Computed values

At the r²SCAN+rVV10 level, AgSbTe (P21/c) shows a bulk modulus of 40 GPa.

According to r²SCAN, MgFeIr2 (Fm-3m) has a volume of 13.9 Å³ per atom.

According to r²SCAN+rVV10, Bi2PdO4 (P21/c) has a formation energy of -1.15 eV per atom.

At the r²SCAN level, BeGeO3 (Cmcm) shows a magnetic moment of 0.00 μB per atom.

According to r²SCAN, Sr2Y2Se5 (Pbam) has a density of 4.73 g/cm³, an energy above competing phases of 29 meV/atom and a cohesive energy of 4.99 eV/atom.

According to r²SCAN+U, YCrNbO6 (Pmn21) has a formation energy of -3.00 eV per atom.

At the HSE level, BaCo2NbN3 (P21/m) shows a formation energy of -0.62 eV per atom.

At the r²SCAN level, Li2IrTeSe5 (Pmn21) shows a volume of 21.9 Å³ per atom.